compound & symmetry & system & method & remark & net spin moment of the cell [μB] & largest spin moment on one atom [μB] \\
\hline
Ge5 Ni1 Pt4 Ti5 & #8 & neutral vacancy on the titanium sublattice (V$_\text{Ti}$) (site 3 of 5), 45-atom cell & PBEsol & doubtful & 0.339 & 0.038 \\
ReO3-type WO$_{3}$ & - & substitutional gold impurity at the tungsten site (Au$_\text{W}$), 1 in 8 & r²SCAN & doubtful & 0.330 & 0.029 \\